Computed values

LDA run on WSi2N4/WSi2N4 bilayer at 0° twist in AbBcBbA BcCaCcB registry, biaxially strained by +4%, stacking written from the bottom layer up, anion sites capitalized (remark: not checked against measurements) finished: vertical separation between the closest atomic planes of neighboring layers = 2.944 Å, change in electrostatic potential from the bottom vacuum to the top vacuum = 234.5 mV, frequency of the shearing vibration between rigid layers = 17.1 cm⁻¹, rigid-layer breathing mode frequency = 25.1 cm⁻¹, electrostatic potential offset Δφ of the upper layer relative to the lower (averaged over atomic positions) = 228.8 mV
optB86b-vdW run on bilayer of ZrSSe (S-Zr-Se from the bottom) on ZrSSe (Se-Zr-S from the bottom) in AcB CbA stacking, stacking written from the bottom layer up, anion sites capitalized (remark: not checked against measurements; sensitive to the choice of valence shells) finished: vertical separation between the closest atomic planes of neighboring layers = 3.070 Å
LDA run on a bilayer of PtSSe (S-Pt-Se from the bottom) on PtSe2 in AbC AcB stacking, sites lettered from the bottom, anions in capitals, strained to a common lattice (remark: not checked against measurements) finished: vertical separation between the closest atomic planes of neighboring layers = 2.615 Å, change in electrostatic potential from the bottom vacuum to the top vacuum = 534.1 mV, frequency of the shearing vibration between rigid layers = 19.6 cm⁻¹, rigid-layer breathing mode frequency = 32.3 cm⁻¹
LDA run on HfSSe (Se-Hf-S upward) stacked on GaSe in the AbbA BcA configuration, stacking written from the bottom layer up, anion sites capitalized, lattice mismatch fully accommodated by strain (remark: not checked against measurements) finished: vertical separation between the closest atomic planes of neighboring layers = 2.994 Å, change in electrostatic potential from the bottom vacuum to the top vacuum = -44.4 mV, frequency of the shearing vibration between rigid layers = 15.5 cm⁻¹, rigid-layer breathing mode frequency = 29.4 cm⁻¹
LDA run on MgBr2 on GaSe (antiparallel heterobilayer, AbbA BaC stacking), stacking written from the bottom layer up, anion sites capitalized, lattice mismatch fully accommodated by strain (remark: not checked against measurements) finished: vertical separation between the closest atomic planes of neighboring layers = 3.176 Å, change in electrostatic potential from the bottom vacuum to the top vacuum = 118.9 mV, frequency of the shearing vibration between rigid layers = 13.6 cm⁻¹, rigid-layer breathing mode frequency = 28.5 cm⁻¹
r2SCAN+rVV10 run on HfSSe (Se-Hf-S upward) on HfS2, AbC AcB stacked heterobilayer, stacking written from the bottom layer up, anion sites capitalized, lattice mismatch fully accommodated by strain (remark: not checked against measurements) finished: vertical separation between the closest atomic planes of neighboring layers = 3.147 Å, change in electrostatic potential from the bottom vacuum to the top vacuum = 76.9 mV, frequency of the shearing vibration between rigid layers = 13.2 cm⁻¹, rigid-layer breathing mode frequency = 29.6 cm⁻¹, electron transfer from the bottom layer to the top layer = -1.16 ×10¹² cm⁻²
rev-vdW-DF2 run on PtSSe (Se-Pt-S upward) on ZrS2, AbC AcB stacked heterobilayer, stacking written from the bottom layer up, anion sites capitalized, lattice mismatch fully accommodated by strain (remark: not checked against measurements; sensitive to the choice of valence shells) finished: vertical separation between the closest atomic planes of neighboring layers = 2.989 Å